First-principles data

1. Co5O6 (C2/m): r²SCAN+U μ_0M 0.10 T